{"formula": "iron aluminum boride Fe2AlB2", "sg": "P4/mbm, no. 127", "xc": "r²SCAN", "N(EF) [per eV per atom]": 0.10}
{"formula": "Y3Zn2In2", "sg": "C2/m", "xc": "r²SCAN", "N(EF) [per eV per atom]": 0.61}
{"formula": "Y-Ni-Ga compound Y2NiGa", "sg": "P4/mmm, no. 123", "xc": "r²SCAN", "N(EF) [per eV per atom]": 0.49}
{"formula": "nickel platinum sulfide NiPtS4", "sg": "C2/m, no. 12", "xc": "r2SCAN+rVV10", "N(EF) [per eV per atom]": 0.24}
{"formula": "Ruddlesden-Popper Ca2LaMn2O7", "sg": "I4/mmm, no. 139", "xc": "r2SCAN+U", "N(EF) [per eV per atom]": 0.066}
{"formula": "NpB2C", "sg": "R-3m, no. 166", "xc": "r²SCAN", "N(EF) [per eV per atom]": 0.33}
{"formula": "Sc-Rh-In compound ScRhIn2", "sg": "I4/mmm, no. 139", "xc": "r²SCAN", "N(EF) [per eV per atom]": 0.45}
{"formula": "barium titanium telluride BaTiTe3", "sg": "P63/mmc, no. 194", "xc": "r2SCAN+rVV10", "N(EF) [per eV per atom]": 0.40}